- IrAl2O6 (P42/mnm), neutral O vacancy (site 2 of 2), 36-atom cell, from the pure elements: BLYP (remark: doubtful: it includes the strain energy of another functional's geometry) formation energy E<sub>f</sub> 2.36 eV
- Y<sub>4</sub>AsSe<sub>3</sub> (Cmmm, no. 65), V<sub>Se</sub><sup>0</sup> defect (site 2 of 2), pure-element reservoirs, 32-atom supercell: DFT-HSE06 (remark: doubtful: it includes the strain energy of another functional's geometry) formation energy E<sub>f</sub> 4.29 eV
- Zr<sub>2</sub>Sn<sub>2</sub>S<sub>3</sub>Se<sub>5</sub> (P3m1, no. 156), Sn<sub>Se</sub><sup>0</sup> defect (site 5 of 5), pure-element reservoirs, 36-atom supercell: DFT-r2SCAN (remark: doubtful: it includes the strain energy of another functional's geometry) formation energy E<sub>f</sub> 3.79 eV
- RaGa2SiSe6 (P1), neutral Se interstitial, 30-atom cell, from the pure elements: TM (remark: doubtful: it includes the strain energy of another functional's geometry) formation energy E<sub>f</sub> 1.34 eV
- LaIrSbO<sub>6</sub> (P312, no. 149), O<sub>i</sub><sup>0</sup> defect, pure-element reservoirs, 27-atom supercell: DFT-r2SCAN formation energy E<sub>f</sub> 0.85 eV
- Cd6Zn2SSe7 (P3m1), neutral S-on-Se antisite (site 1 of 7), 48-atom cell, from the pure elements: DFT-PBEsol formation energy E<sub>f</sub> -0.05 eV
- Mg-Sc-Zr compound Mg<sub>3</sub>ScZr<sub>2</sub> (C2/m, no. 12), V<sub>Mg</sub><sup>0</sup> defect (next to 8 Mg, 2 Sc and 2 Zr), pure-element reservoirs, 36-atom supercell: DFT-HSE06 (remark: doubtful: it includes the strain energy of another functional's geometry) formation energy E<sub>f</sub> 1.44 eV
- Sc-Cu-Bi compound Sc<sub>2</sub>Cu<sub>2</sub>Bi (P4/mbm, no. 127), V<sub>Sc</sub><sup>0</sup> defect, pure-element reservoirs, 30-atom supercell: r²SCAN+rVV10 formation energy E<sub>f</sub> 3.12 eV
- CsRb<sub>2</sub>IrO<sub>4</sub> (cesium rubidium iridium oxide) (I-4m2, no. 119), V<sub>O</sub><sup>0</sup> defect, pure-element reservoirs, 32-atom supercell: DFT-r2SCAN formation energy E<sub>f</sub> 1.94 eV
- SrCa<sub>2</sub>Zn<sub>2</sub>Si<sub>2</sub> (strontium calcium zinc silicide) (R-3m, no. 166), Ca<sub>i</sub><sup>0</sup> defect, pure-element reservoirs, 28-atom supercell: DFT-HSE06 (remark: doubtful: it includes the strain energy of another functional's geometry) formation energy E<sub>f</sub> 2.06 eV
- Ni-In-Bi compound Ni<sub>2</sub>InBi (P-6m2, no. 187), V<sub>Bi</sub><sup>0</sup> defect (site 1 of 2), pure-element reservoirs, 36-atom supercell: DFT-PBEsol formation energy E<sub>f</sub> 2.10 eV
- HfZr<sub>2</sub>Pd<sub>4</sub>As<sub>4</sub> (hafnium zirconium palladium arsenide) (P1, no. 1), V<sub>Pd</sub><sup>0</sup> defect (site 1 of 4), pure-element reservoirs, 33-atom supercell: DFT-HSE06 (remark: doubtful: it includes the strain energy of another functional's geometry) formation energy E<sub>f</sub> 1.65 eV
- HfSnO<sub>4</sub> (hafnium tin oxide) (I-4m2, no. 119), V<sub>Hf</sub><sup>0</sup> defect, pure-element reservoirs, 30-atom supercell: DFT-PBEsol formation energy E<sub>f</sub> 18.29 eV
- La-Cu-Al compound LaCu<sub>2</sub>Al<sub>3</sub> (P6/mmm, no. 191), Al<sub>Cu</sub><sup>0</sup> defect, pure-element reservoirs, 72-atom supercell: SevenNet-0 (machine-learned potential) formation energy E<sub>f</sub> 0.20 eV
- Hf6PtIn2 (P-62m), neutral Pt-on-In antisite, 27-atom cell, from the pure elements: r²SCAN+D3(BJ) formation energy E<sub>f</sub> -1.02 eV
- Ga<sub>6</sub>TeSe<sub>5</sub> (P3m1, no. 156), V<sub>Ga</sub><sup>0</sup> defect (site 5 of 6), pure-element reservoirs, 36-atom supercell: rVV10 formation energy E<sub>f</sub> 2.30 eV